1. NaSbO2 (C2/c): GGA-PBEsol average distance from the O site to its 6 nearest neighbors 2.426 Å